Simulation summary

| crystal | space group | functional | modulus of rigidity [GPa] | Young's modulus (Y) [GPa] |
|---|---|---|---|---|
| Lu2Zr4Ga3N3 | Cmcm, #63 | DFT-r2SCAN | 84 | 209 |
| Ta8CoSi3 | P4/nnc, #126 | DFT-r2SCAN | 130 | 328 |